DFT results

DFT (r2SCAN) predicts that Au<sub>3</sub>Sn<sub>2</sub>Ge<sub>2</sub> in #12 has a Fermi-level density of states of 0.32 per eV per atom.